Simulation summary

When C-for-Te substitution in a freestanding monolayer of GaTe is calculated with HSE06 (remark: the defect holds the carrier little better than the perfect sheet does; such values missed their lab check), the donor level (0/+1) above Ev is -0.14 eV, the donor level (0/+1) below Ec is 2.32 eV and the ε(+1/0) − E_vac is -5.87 eV.
We ran r²SCAN on a Ca substitutional on Si (Ca_Si) in 4H-silicon carbide (lowest-energy structure taken separately for each charge) (remark: the spin is unsure; not checked against measurements) and found that its acceptor level (-1/0) above Ev is 0.85 eV, its d(ET − EV)/dp, 0/-1 level is 3 meV/GPa and its ∂(E_CBM − ε(0/-1))/∂P is -1 meV/GPa.
When Cl on Si's site in diamond cubic Si [Fd-3m] is calculated with HSE06 (remark: a charge may not be stable), the double donor level (+1/+2) above Ev is 0.21 eV and the double donor level (+1/+2) below Ec is 0.93 eV.
We ran HSE06 on Li on Ga's site next to O on N's site in wurtzite GaN [P63mc] (in its lowest form at each charge) (remark: not checked against measurements) and found that its acceptor level (-1/0) above Ev is 0.74 eV, its d(ET − EV)/dp, 0/-1 level is -9 meV/GPa and its ∂(E_CBM − ε(0/-1))/∂P is 47 meV/GPa.
When S-site N in free-standing 1T-ZrS2 single layer is calculated with HSE06 (remark: such values missed their lab check), the transition level (-1/+1) above Ev is 0.38 eV, the transition level (-1/+1) below Ec is 1.68 eV and the ε(+1/-1) − E_vac is -6.73 eV.
When phosphorus ad-atom on a free-standing single sheet of hexagonal BN is calculated with HSE06 (remark: such values missed their lab check), the donor level (0/+1) above Ev is 0.74 eV, the ε(+1/0) − E_vac is -5.83 eV, the acceptor level (-1/0) above Ev is 4.12 eV and the ε(0/-1) − E_vac is -2.44 eV.
Experimentally, CdS (P63mc) has a defect level above the valence band of 260 meV (for Ag, acceptor). We ran r²SCAN+rVV10 with HSE06 band edges + a polaron self-interaction correction on an Ag substitutional on Cd (Ag_Cd) in wurtzite cadmium sulfide (remark: less sure for a partly filled d or f shell; may be too deep; this method missed its lab check) and found that its acceptor level (-1/0) above Ev is 0.91 eV and its acceptor level (-1/0) below Ec is 1.32 eV.
We ran HSE06 on the Ag interstitial (Ag_i) in alpha-quartz silica (lowest-energy structure taken separately for each charge) (remark: not checked against measurements) and found that its double donor level (+1/+2) above Ev is 0.11 eV.
When the Li interstitial (Li_i) in InAl7N8 [Cm] (ordered phase of the alloy) is calculated with r²SCAN with HSE06 band edges + a hydrogenic model with r²SCAN's band mass (remark: a lower state may be missing; the host's gap may be too narrow), the donor level (0/+1) above Ev is 4.48 eV and the donor level (0/+1) below Ec is 0.05 eV.
When the Cr interstitial (Cr_i) in ceria (CeO2) [Fm-3m] is calculated with DD-RSH-CAM (remark: a lower state may be missing; less sure for a partly filled d or f shell; r2SCAN misplaces the host's 4f levels; a charge may not be stable; this method missed its lab check), the transition level (+4/+5) above Ev is 0.22 eV and the transition level (+4/+5) below Ec is 4.91 eV.
When the B interstitial (B_i) in bixbyite scandium oxide is calculated with DD-RSH-CAM (remark: a lower state may be missing; a charge may not be stable; the host's gap may be too wide; this method missed its lab check), the donor level (0/+1) above Ev is 5.59 eV, the donor level (0/+1) below Ec is 1.68 eV, the acceptor level (-1/0) above Ev is 5.79 eV and the acceptor level (-1/0) below Ec is 1.49 eV.
When a Mn substitutional on Al (Mn_Al) in w-aluminum nitride (lowest-energy structure taken separately for each charge) is calculated with DD-r²SCAN (remark: not checked against measurements), the donor level (0/+1) above Ev is 1.65 eV, the d(ET − EV)/dp, +1/0 level is 13 meV/GPa and the ∂(E_CBM − ε(+1/0))/∂P is 31 meV/GPa.
When free-standing InSe monolayer with an Se adatom is calculated with rev-vdW-DF2 (remark: the same atoms are lower as another defect; such values missed their lab check), the double donor level (+1/+2) above Ev is -0.73 eV, the double donor level (+1/+2) below Ec is 2.19 eV, the ε(+2/+1) − E_vac is -6.88 eV, the donor level (0/+1) above Ev is -0.18 eV, the donor level (0/+1) below Ec is 1.64 eV and the ε(+1/0) − E_vac is -6.34 eV.
When a Pb substitutional on Hf (Pb_Hf) in monoclinic hafnium oxide [P2_1/c] is calculated with r²SCAN with HSE06 band edges (remark: spin-orbit coupling matters here, and is left out; the host's gap may be too narrow; the carriers probably lie mostly on the host's atoms), the transition level (-2/0) above Ev is 3.05 eV and the transition level (-2/0) below Ec is 2.63 eV.
We ran r²SCAN with HSE06 band edges + a hydrogenic model with r²SCAN's band mass on the Ag interstitial (Ag_i) in c-indium oxide (remark: a lower state may be missing; less sure for a partly filled d or f shell; the host's gap may be too narrow) and found that its donor level (0/+1) above Ev is 2.58 eV and its donor level (0/+1) below Ec is 0.03 eV.
We ran rev-vdW-DF2 on a vacancy of As in free-standing monolayer arsenene (buckled honeycomb) (remark: such values missed their lab check) and found that its acceptor level (-1/0) above Ev is 1.43 eV, its acceptor level (-1/0) below Ec is 0.13 eV and its ε(0/-1) − E_vac is -4.06 eV.
We ran r²SCAN+rVV10+SOC on Cr_W–H_ad defect pair in a free-standing trigonal-prismatic (2H) WSe2 monolayer (remark: the same atoms are lower as another defect; such values missed their lab check) and found that its donor level (0/+1) above Ev is -0.38 eV, its donor level (0/+1) below Ec is 1.79 eV, its ε(+1/0) − E_vac is -5.47 eV, its acceptor level (-1/0) above Ev is 1.12 eV, its acceptor level (-1/0) below Ec is 0.29 eV and its ε(0/-1) − E_vac is -3.97 eV.
We ran HSE06 on a Mn substitutional on Si (Mn_Si) in zinc-blende GeSi [F-43m] (remark: less sure for a partly filled d or f shell; this method missed its lab check) and found that its acceptor level (-1/0) above Ev is 0.46 eV and its acceptor level (-1/0) below Ec is 0.63 eV.
When the Cu interstitial (Cu_i) in rutile tin dioxide is calculated with r²SCAN with HSE06 band edges + a hydrogenic model with r²SCAN's band mass (remark: a lower state may be missing; less sure for a partly filled d or f shell; the host's gap may be too narrow), the donor level (0/+1) above Ev is 2.83 eV and the donor level (0/+1) below Ec is 0.02 eV.
We ran DD-r²SCAN on a vacancy on the Ga sublattice (V_Ga) in zinc-blende gallium arsenide (lowest-energy structure taken separately for each charge) and found that its triple acceptor level (-3/-2) above Ev is 0.73 eV, its d(ET − EV)/dp, -2/-3 level is 0 meV/GPa and its ∂(E_CBM − ε(-2/-3))/∂P is 114 meV/GPa.
We ran r²SCAN with HSE06 band edges on the Mo interstitial (Mo_i) in disilicon dinitride oxide [Cmc2_1] (remark: a lower state may be missing; less sure for a partly filled d or f shell; an unsure finite-size correction; a charge may not be stable; the host's gap may be too narrow) and found that its triple acceptor level (-3/-2) above Ev is 5.58 eV and its triple acceptor level (-3/-2) below Ec is 1.04 eV.
When Sn-site C in free-standing 1T-SnS2 single layer is calculated with r²SCAN+rVV10 (remark: one charge is never the lowest in HSE06 (negative U); such values missed their lab check), the double donor level (+1/+2) above Ev is 0.60 eV, the double donor level (+1/+2) below Ec is 1.35 eV, the ε(+2/+1) − E_vac is -6.51 eV, the donor level (0/+1) above Ev is 0.14 eV, the donor level (0/+1) below Ec is 1.82 eV and the ε(+1/0) − E_vac is -6.98 eV.
We ran r²SCAN+rVV10 with HSE06 band edges on the W interstitial (W_i) in 2H-molybdenum disulfide (remark: a lower state may be missing; spin-orbit coupling matters here, and is left out; less sure for a partly filled d or f shell) and found that its triple donor level (+2/+3) above Ev is 0.35 eV, its triple donor level (+2/+3) below Ec is 1.12 eV, its double donor level (+1/+2) above Ev is 0.68 eV and its double donor level (+1/+2) below Ec is 0.80 eV.
When interstitial Li in 1T-HfS2 [P-3m1] is calculated with HSE06 + a hydrogenic model with r²SCAN's band mass (remark: a lower state may be missing; this method missed its lab check), the donor level (0/+1) above Ev is 1.81 eV and the donor level (0/+1) below Ec is 0.02 eV.
We ran r²SCAN with HSE06 band edges on the Mo interstitial (Mo_i) in alpha-quartz germanium dioxide [P3_121] (remark: a lower state may be missing; less sure for a partly filled d or f shell; the host's gap may be too narrow) and found that its donor level (0/+1) above Ev is 4.03 eV, its donor level (0/+1) below Ec is 1.46 eV, its acceptor level (-1/0) above Ev is 4.60 eV, its acceptor level (-1/0) below Ec is 0.89 eV, its double acceptor level (-2/-1) above Ev is 5.12 eV and its double acceptor level (-2/-1) below Ec is 0.36 eV.
When a Mg substitutional on Ta (Mg_Ta) in LiNbO3-type lithium tantalate is calculated with r²SCAN with HSE06 band edges (remark: the host's gap is unsure; the carriers probably lie mostly on the host's atoms), the donor level (0/+1) above Ev is 1.20 eV and the donor level (0/+1) below Ec is 4.23 eV.
When substrate-free 1L 2H-WS2 with one Zr adatom is calculated with HSE06 (remark: the same atoms are lower as another defect; such values missed their lab check), the donor level (0/+1) above Ev is 1.56 eV, the donor level (0/+1) below Ec is 0.80 eV, the ε(+1/0) − E_vac is -4.55 eV, the acceptor level (-1/0) above Ev is 2.60 eV, the acceptor level (-1/0) below Ec is -0.24 eV and the ε(0/-1) − E_vac is -3.51 eV.
When a P substitutional on Si (P_Si) in zircon (ZrSiO4) (lowest-energy structure taken separately for each charge) is calculated with r²SCAN (remark: not checked against measurements), the transition level (-1/+1) above Ev is 4.79 eV, the d(ET − EV)/dp, +1/-1 level is 21 meV/GPa and the ∂(E_CBM − ε(+1/-1))/∂P is 6 meV/GPa.
We ran r²SCAN with HSE06 band edges on an As substitutional on Al (As_Al) in rhombohedral aluminum fluoride (remark: an unsure finite-size correction; the host's gap may be too narrow) and found that its transition level (0/+2) above Ev is 3.67 eV, its transition level (0/+2) below Ec is 6.85 eV, its triple acceptor level (-3/-2) above Ev is 9.98 eV and its triple acceptor level (-3/-2) below Ec is 0.54 eV.
We ran DD-RSH-CAM on interstitial Si in ZrO2 [Pca21] (remark: a lower state may be missing; this method missed its lab check) and found that its transition level (+1/+4) above Ev is 4.88 eV, its transition level (+1/+4) below Ec is 1.59 eV, its donor level (0/+1) above Ev is 5.23 eV and its donor level (0/+1) below Ec is 1.24 eV.
When N on Ge's site next to a vacancy of Ge in diamond-cubic Ge [Fd-3m] (net spin 1 μB at charge 0 and 0 μB at charge -1) is calculated with HISS (remark: the spin is unsure; this method missed its lab check), the acceptor level (-1/0) above Ev is 0.39 eV and the acceptor level (-1/0) below Ec is 0.67 eV.
We ran DD-RSH-CAM on Mo on La's site in hexagonal La2O3 [P-3m1] (remark: less sure for a partly filled d or f shell; r2SCAN misplaces the host's 4f levels; a charge may not be stable; the host's gap may be too wide) and found that its triple acceptor level (-3/-2) above Ev is 6.16 eV and its triple acceptor level (-3/-2) below Ec is 0.12 eV.